Simulation summary

Within HSE06 hybrid DFT, NbVC (P21/m, monoclinic) is found to have a formation energy per atom of -0.58 eV/atom.
Within DFT (PBEsol), NbRh3In2 (P4/mmm, tetragonal) is found to have a formation energy per atom of -0.43 eV/atom.
Within DFT (PBEsol), Y3RuAl3Sn2 (P-62m) is found to have a formation energy per atom of -0.72 eV/atom.
Within LDA+SOC, Lu2C (P-3m1, trigonal) (remark: doubtful: it includes the strain energy of another functional's geometry) is found to have a formation energy per atom of -0.31 eV/atom.
ordered Sn0.125Ge0.625Si0.25 (R3m, rhombohedral) was studied in optB88-vdW, where its formation energy per atom equals 0.06 eV/atom.
NaCd2AlSe3S (Cm, monoclinic) was studied in r²SCAN+rVV10, where its formation energy per atom equals -1.00 eV/atom.
HfTaCu (P4/nmm, tetragonal) was studied in HSE06 hybrid DFT (remark: doubtful: it includes the strain energy of another functional's geometry), where its formation energy per atom equals 0.09 eV/atom.
Within DFT-LDA, Zr2TaMo3 (P2/m, monoclinic) (remark: doubtful: it includes the strain energy of another functional's geometry) is found to have a formation energy per atom of 0.05 eV/atom.